Crystal; Space group; System; Theory; Result
VTe2; -; ultrathin sheet, under an in-plane biaxial strain of +1%; PBEsol; "mean nearest-neighbour distance 2.673 angstrom; distance between the outermost atomic planes 3.451 angstrom; d_min(Te–first shell) 2.673 angstrom; distance from Te to its farthest first-shell neighbor 2.673 angstrom"
orthorhombic Fe2Ge3Si; Fmm2; [001], [010] shear strain component = +1.5%; PBEsol; "mean nearest-neighbour distance 2.460 angstrom; d_min(Ge–first shell) 2.471 angstrom; distance from Ge to its farthest first-shell neighbor 3.134 angstrom"
orthorhombic As2O5; Fdd2; with the lattice vectors of P2O5; PBEsol; "mean nearest-neighbour distance 1.678 angstrom; mean bond length between the As site and its 4 nearest neighbours 1.724 angstrom"
orthorhombic NiRu; Pmm2; with the lattice vectors of NiFe; PBEsol; "mean nearest-neighbour distance 2.460 angstrom; mean bond length between the Ru site and its 12 nearest neighbours 2.499 angstrom"
orthorhombic TlCl; Cmcm; (100)-plane biaxial strain: +1%, cell clamped out of plane; PBEsol; "mean nearest-neighbour distance 2.956 angstrom; d_min(Tl–first shell) 2.956 angstrom; distance from Tl to its farthest first-shell neighbor 3.697 angstrom"
tetragonal Ge2ZrHfO6; P4/mmm; with the lattice vectors of Ge2ZrTiO6; LDA; "mean nearest-neighbour distance 2.131 angstrom; mean bond length between the Hf site and its 6 nearest neighbours 1.971 angstrom"
tetragonal Al2Rh; P4/mmm; [100], [001] shear strain component = +4.5%; PBE; "mean nearest-neighbour distance 2.517 angstrom; d_min(Al–first shell) 2.499 angstrom; distance from Al to its farthest first-shell neighbor 3.016 angstrom"
monoclinic GeHfO4; P21; with the lattice vectors of GeTiO4; PBEsol; "mean nearest-neighbour distance 1.806 angstrom; mean bond length between the Hf site and its 4 nearest neighbours 1.935 angstrom"